{"compound": "amorphous In2O3", "system": "O atom (neighbours In at 2.17 Å (which has 5 O), In at 2.18 Å (6 O), In at 2.25 Å (6 O), In at 2.31 Å (7 O)), defect-free, quenched sample 6, 1 eV broadening, energy scale calibrated to ZnO's measured peak", "method": "r²SCAN with half a core hole", "remark": "such values missed their lab check; a learned potential made the glass", "onset of the O K-edge absorption (where the cross-section reaches 0.25 Mb) [eV]": 531.30, "centroid of the O K-edge absorption (over 528 to 548 eV) [eV]": 538.30, "peak energy of the O K-edge absorption (1st of 3 peaks) [eV]": 533.4, "peak energy of the O K-edge absorption (2nd of 3 peaks) [eV]": 539.4, "peak energy of the O K-edge absorption (3rd of 3 peaks) [eV]": 547.0}
{"compound": "low-density a-InGaZnO4 (ρ = 5.53 g/cm³)", "system": "O atom (neighbours Ga at 1.80 Å (which has 4 O), Ga at 1.83 Å (4 O), In at 2.17 Å (6 O)), defect-free, quenched sample 7, 1 eV broadening, energy scale calibrated to ZnO's measured peak", "method": "r²SCAN with half a core hole", "remark": "such values missed their lab check; a learned potential made the glass", "onset of the O K-edge absorption (where the cross-section reaches 0.25 Mb) [eV]": 532.60, "centroid of the O K-edge absorption (over 528 to 548 eV) [eV]": 539.43, "peak energy of the O K-edge absorption (1st of 2 peaks) [eV]": 537.2, "peak energy of the O K-edge absorption (2nd of 2 peaks) [eV]": 539.2}
{"compound": "amorphous gallium zinc oxide with an atomic Ga:Zn ratio of 1:5", "system": "O atom (neighbours Zn at 1.94 Å (which has 4 O), Zn at 1.97 Å (4 O), Zn at 1.98 Å (4 O), Zn at 2.05 Å (3 O); 2.85 Å from the defect) at an O vacancy (charge 0; the missing O was bonded to 4 Zn; nearest metals Zn at 1.3 Å, Zn at 1.7 Å, Zn at 1.8 Å, Zn at 2.9 Å and Zn at 3.5 Å), 1 eV broadening, energy scale calibrated to ZnO's measured peak", "method": "r²SCAN with half a core hole", "remark": "such values missed their lab check; a learned potential made the glass", "onset of the O K-edge absorption (where the cross-section reaches 0.25 Mb) [eV]": 531.84, "centroid of the O K-edge absorption (over 528 to 548 eV) [eV]": 538.86, "peak energy of the O K-edge absorption (1st of 2 peaks) [eV]": 534.9, "peak energy of the O K-edge absorption (2nd of 2 peaks) [eV]": 543.4}
{"compound": "amorphous In-Ga-Zn oxide (In:Ga:Zn = 4:1:1)", "system": "O atom (neighbours Ga at 1.86 Å (which has 4 O), Zn at 1.96 Å (4 O), In at 2.07 Å (5 O)), defect-free, quenched sample 7, 1 eV broadening, energy scale calibrated to ZnO's measured peak", "method": "r²SCAN with a full core hole", "remark": "such values missed their lab check; a learned potential made the glass", "onset of the O K-edge absorption (where the cross-section reaches 0.25 Mb) [eV]": 531.97, "centroid of the O K-edge absorption (over 528 to 548 eV) [eV]": 538.68, "peak energy of the O K-edge absorption (1st of 3 peaks) [eV]": 534.6, "peak energy of the O K-edge absorption (2nd of 3 peaks) [eV]": 536.4, "peak energy of the O K-edge absorption (3rd of 3 peaks) [eV]": 544.6}